Computed values

formula	space group	case	functional	remark	result
SnSSe	-	sheet, in-plane ε<sub>xx</sub> = ε<sub>yy</sub> = +1.2%	MACE-MPA-0 (machine-learned potential)	-	minimum optical phonon frequency ω<sub>min</sub> at the Γ point (imaginary modes negative) 134.8 cm^-1
Ta2O5	Pmm2	-3% biaxial strain in the (001) plane, other dimensions held	r²SCAN	-	effective mass of electrons 0.59 m₀
VF2Cl	P4/mmm	+0.5% biaxial strain in the (110) plane	PBE	-	out-of-plane strain ε<sub>⊥</sub> for the (110) orientation -0.459 %
TiAl (titanium monoaluminide)	Pmm2	-	SCAN	doubtful: it includes the strain energy of another functional's geometry	relative energy E<sub>rel</sub> (reference: Pmmm ordering) -35.87 meV atom⁻¹
TaMoS2Se2	P-6m2	-	PBE+D3(BJ)	-	computed band gap 0.00 eV
hexagonal MnFeP	P-62m	-	LDA	-	magnetization M 1.36 μB/atom
SiGe	P6<sub>3</sub>/mmc	-	PET-OMat-S (machine-learned potential)	-	bulk elastic modulus 59 GPa
AgPtRu<sub>2</sub>	P3m1	biaxial ε<sub>∥</sub> = -3%, (0001) plane	PET-MAD-S 1.6 (machine-learned potential)	-	volume 14.2 Å^3/atom
La<sub>3</sub>Si<sub>2</sub>N<sub>3</sub>O<sub>4</sub>	Immm	-	PBE	-	volume 12.1 Å^3/atom
InAlTe3	P63/mmc	-	PET-OMat-S (machine-learned potential)	-	polycrystalline shear modulus in the Voigt-Reuss-Hill approximation 6.15 GPa; Young's modulus (Voigt–Reuss–Hill average) 17.55 GPa; C11 47.44 GPa; C12 45.41 GPa; C13 26.89 GPa; C33 70.08 GPa
NbRuO<sub>4</sub>	Cmmm	-	PBE	-	density of states N(E) averaged over approximately E<sub>F</sub> ± 0.2 eV 0.566 states/eV per atom; spin polarisation of the electronic states near the Fermi level -44.76 %; maximum spin magnetic moment on a single atom 0.624 Bohr magnetons
LaSbO<sub>3</sub>	P2<sub>1</sub>/m	-	RPBE	doubtful: it includes the strain energy of another functional's geometry	formation energy -2.15 eV per atom